Cd1 Mg2 O3 (P-3m1) (gap: HSE06, wavelength: 589, thickness: 500) was studied in r²SCAN with independent particles and HSE06's gap, at 589 nm, where its sub-direct-gap refractive index n(589 nm) equals 1.917 and its birefringence Δn at 589 nm for a photon energy below the direct gap equals 0.065.
Within r²SCAN with independent particles and HSE06's gap, at 589 nm, Al1 K1 Te2 (I4/mcm) (gap: HSE06, wavelength: 589, thickness: 500) is found to have a sub-direct-gap refractive index n(589 nm) of 2.50 and a birefringence Δn at 589 nm for a photon energy below the direct gap of 0.236.
Within r²SCAN with independent particles and r²SCANh's gap, at 589 nm, Ba1 O12 Sr3 Ti4 (P4/mmm) (gap: own, wavelength: 589, thickness: 500) is found to have a sub-direct-gap refractive index n(589 nm) of 2.38 and a birefringence Δn at 589 nm for a photon energy below the direct gap of 0.002.
InSiS3 (P-31m) (gap: HSE06, wavelength: 589, thickness: 500) was studied in r²SCAN with independent particles and HSE06's gap, at 589 nm, where its sub-direct-gap refractive index n(589 nm) equals 2.48 and its birefringence Δn at 589 nm for a photon energy below the direct gap equals 0.332.
orthorhombic Sr2ScGaO5 was studied in an independent-particle absorption spectrum (r²SCAN, shifted to HSE06's gap), where its sub-direct-gap refractive index n(589 nm) equals 1.88, its theoretical absorption onset relative to the band gap equals 0.62 eV, its birefringence (λ = 589 nm) equals 0.028 and its refractive index at 589 nm equals 1.882.
Within r²SCAN with independent particles and r²SCANh's gap, at 589 nm, O3 W1 (P21/c) (gap: own, wavelength: 589, thickness: 500) is found to have a sub-direct-gap refractive index n(589 nm) of 2.39 and a birefringence Δn at 589 nm for a photon energy below the direct gap of 0.185.
Ba2Nb2O7 (Cmcm) (gap: own, wavelength: 589, thickness: 500) was studied in r²SCAN with independent particles and r²SCANh's gap, at 589 nm, where its sub-direct-gap refractive index n(589 nm) equals 2.20 and its birefringence Δn at 589 nm for a photon energy below the direct gap equals 0.104.